Computed values

compound	space group	system	method	remark	result
BiPd4InSb2	No. 9	-	HSE06 hybrid DFT	-	calculated band gap 0.00 eV
Al4Ru5W	No. 123	at 5 GPa	WC	-	density of states within about 0.2 eV of the Fermi level 0.722 states/eV per atom
MgGeO3	R3	-2.4% biaxial strain in the (0001) plane	DFT (PBEsol)	doubtful	hole mass (harmonic mean over directions) 2.134 m_e
Nb2Ta2Ti2C3	No. 12	-0.75% biaxial strain in the (001) plane	SevenNet-0 (machine-learned potential)	-	energy relative to the unstrained cell 1.654 meV/atom; mean in-plane stress, positive in tension -2.551 GPa
TlSc2RbSe4	No. 187	-	DFT-LDA	-	hole mass (harmonic mean over directions) 0.474 m_e
C6H2F4O2	P21/c	-	PET-MAD-S 1.6+D3(BJ) (machine-learned potential)	-	volume 10.5 Å³ per atom
Na2BrI	-	nanosheet, on the lattice of Ag2BrI	HSEsol	-	calculated band gap 4.37 eV
Ni2NpSi2	No. 139	-	PBEsol+SOC	-	density of states within about 0.4 eV of the Fermi level 1.483 states/eV per atom; largest spin moment on one atom 2.964 μB; largest orbital moment on one atom, in size 2.946 μB
CdMnMg2SeTe3	No. 6	-	r2SCANh	not the ground state	largest spin moment on one atom 4.485 μB
Pt6IrMn	No. 139	+2.4% biaxial strain in the (001) plane	MS0	-	net moment 0.00 μB per atom
K3SiCl7	No. 127	-	r2SCAN meta-GGA	doubtful	hole mass (harmonic mean over directions) 1.601 m_e
C6H10Cl4N4Pt	No. 2	at 1.5 GPa	DD-RSH-CAM	-	calculated band gap 6.07 eV
GaAlN2	No. 156	at 3 GPa	PET-OMat-S (machine-learned potential)	-	volume 11.0 Å³ per atom
C20H10N2	No. 2	at 4.5 GPa	non-SCC DFTB+LJ (tight binding)	doubtful	mean electron mass 8.28 electron masses
Ti4Ru	I4/m	-	r2SCAN meta-GGA	-	volume 16.1 Å³ per atom
Co3Pt2Si4	No. 156	-	r2SCAN meta-GGA	-	density of states within about 0.2 eV of the Fermi level 0.548 states/eV per atom